* 4H-SiC, Ag-for-Si substitution (Ag(Si)), Si_h site, net magnetic moment 3 μB when the charge is 0 and 2 μB when it is -1: HSE06 (remark: the spin is unsure; such barriers missed their lab check, and real ones can be far lower) E_b (Marcus), electron capture, q = 0 1.85 eV, E_b,p (classical, CC diagram, q = -1 before capture) 1.58 eV, non-radiative hole-capture barrier by Marcus theory, starting from charge state -1 1.38 eV
* transfer of one iodine atom from adsorbed Mo(NH2)I3 to the Mo/N-terminated β-Mo2N(001) surface to leave adsorbed Mo(NH2)I2: harmonic transition-state theory on optB88-vdW//rev-vdW-DF2 (remark: the same calculation in rev-vdW-DF2 missed its lab check on barriers; the program warned about an electronic state; further bonds break past the saddle) log10 k_b (s⁻¹ per site, unit coverages) at 300 °C 6.8
* CH3C(CH)OH* dissociation to CH3C(CH)O* + H* at the (111) surface of copper: harmonic transition-state theory on RPBE//rev-vdW-DF2 log10 k_f(200 °C) in s⁻¹ 4.7, log10 k_f(300 °C) in s⁻¹ 6.2, log10 k_f(400 °C) in s⁻¹ 7.2, log10 k_b (s⁻¹ per site, unit coverages) at 300 °C 6.0
* clean Ru(0001), ordered monolayer of the thiol C12H10S (R-SH → RS* + ½ H2, R = biphenyl-4-yl), coverage 4.54 molecules nm⁻², 2 per surface cell: rev-vdW-DF2 (remark: this kind of calculation missed its lab check; such changes were mostly too negative) work function difference (coated minus uncoated) -2.11 eV
* SiF2 adsorbed on Si-terminated Mo5Si3(110): detailed balance with unit sticking on optB88-vdW//rev-vdW-DF2 (remark: the same calculation in rev-vdW-DF2 missed its lab check on binding energies) log10 of the desorption rate constant in s⁻¹ at 200 °C -5.8, log10 of the desorption rate constant in s⁻¹ at 300 °C -1.9, log10 of the desorption rate constant in s⁻¹ at 400 °C 0.8
* H_i defect in amorphous In-Ga-Zn oxide, cation ratio In:Ga:Zn = 4:2:3, q = +1, hydroxyl site: O coordinated by Ga (2.11 Å), In (2.18 Å), In (2.51 Å), next O 1.6 Å away from H: r2SCAN (remark: a learned potential made the glass; this method's wavenumbers just missed their lab check) harmonic vibrational frequency of the O-H stretch 2868 1/cm, d(O–H) 1.008 Å, net charge on H by Bader partitioning 0.62 e
* Pd/Si-terminated Fe2P-type Pd2Si(0001) with a flat, clean surface, cut with its top layer 1.75 Å above the next (Pd/Si) layer, termination variant 1, primitive surface cell: r2SCAN outermost interlayer spacing change (+ expansion, − contraction) -10.0 %
* hexagonal La2O3 (P-3m1, No. 164), C-for-La substitution (C(La)), charge +3, spin 1, about C1 symmetry, nucleus: O with 5 La at 2.58 to 2.81 Å and 3 O at 2.73 to 2.92 Å, 4.26 Å from the atom with the most spin: r2SCAN on HSE06 geometries (remark: a lower, rearranged state exists; not fully relaxed) ¹⁷O quadrupole coupling constant -14.3 MHz, atomic spin population (Voronoi partitioning) 0.824 electrons
* amorphous HfO2 with 6.7 OH per nm², HfCl4 adsorbed on a full inhibitor layer of butylamine (bound by BuNH2 + OH* → C4H10N* + H2O; 4.2 per nm²), less one molecule per cell,, 1.19 nm² cell, gas at 10 Pa: transition-state theory on HSE06-D3(BJ)//r2SCAN+rVV10 (remark: not checked against measurements; one patch of a glass that a learned potential made; with estimated vibrations) log10(equilibrium coverage) of the molecularly adsorbed species at 250 °C, as a fraction of sites and with reactions neglected 0.0
* low-density a-InGaZnO4 (ρ = 4.75 g/cm³), O atom (bonded to 1 In and 3 Zn; 3.35 Å from the defect) at an O vacancy (charge 0; the missing O was bonded to 3 In; nearest metals In at 1.7 Å, In at 1.9 Å, In at 2.0 Å, Zn at 3.1 Å and Zn at 3.4 Å): HSE06 on r2SCAN geometries (remark: such values missed their lab check; a learned potential made the glass) NQCC C_Q for ¹⁷O -1.24 MHz
* one oxygen atom incorporated on the silicon sublattice of TiSi at 0.7 Å below the Si/Ti-terminated (210) face, axes b < c < a, O relaxes off the site: rev-vdW-DF2 perpendicular height of oxygen measured from the outermost atoms of the clean surface -0.88 Å, shift of O from its lattice site 0.96 Å, O–Ti NN distance 1.85 Å, atoms-in-molecules (AIM) charge of oxygen -1.26 e, maximum host-atom displacement 0.31 Å
* elementary step SiClI2* → SiI2* + Cl* on Si-terminated MoSi2(10-11) (hexagonal phase): optB88-vdW//rev-vdW-DF2 (remark: the same calculation in rev-vdW-DF2 missed its lab check; the surface itself rearranges) reaction barrier measured from the adsorbed reactant 0.50 eV